B1 Ga2 P3 (space group I-4m2, No. 119); PBEsol; bulk modulus: 105 GPa
CaSO4 (space group I41/amd); PET-OMAD-S (machine-learned potential); bulk modulus: 76 GPa [measured: CaSO4 (anhydrite, Cmcm): bulk modulus = 54.9 GPa (single crystal, 298 K, adiabatic)]
Pd8SnGe (space group C2/m); PBEsol; bulk modulus: 164 GPa
CsRb3S2 (space group P-4m2); PET-OMat-S (machine-learned potential); bulk modulus: 15 GPa
ordered SrGe0.5Si0.5N2 (space group I-4, No. 82); MACE-MPA-0+D3(BJ) (machine-learned potential); bulk modulus: 137 GPa
I2 Pb2 S2 Sn1 (space group C2/m, No. 12); PET-MAD-S 1.6 (machine-learned potential); bulk modulus: 20 GPa
Be2CdSe2Te (space group Cmc21); PET-MAD-S 1.6 (machine-learned potential); bulk modulus: 60 GPa
As2 Ca1 Cs2 Mg1 (space group P-4m2, No. 115); PET-MAD-S 1.6 (machine-learned potential); bulk modulus: 23 GPa
CoNi3Mn2 (space group P3m1); PBEsol; bulk modulus: 254 GPa
C1 N5 Ta6 (space group P-6m2, No. 187); PET-OMat-S (machine-learned potential); bulk modulus: 331 GPa
As1 Cu1 Rb5 Sb1 (space group R3m, No. 160); rev-vdW-DF2; bulk modulus: 16 GPa
ordered PbS0.25Se0.5Te0.25 (space group P4/mmm, No. 123); GFN1-xTB (tight binding); bulk modulus: 99 GPa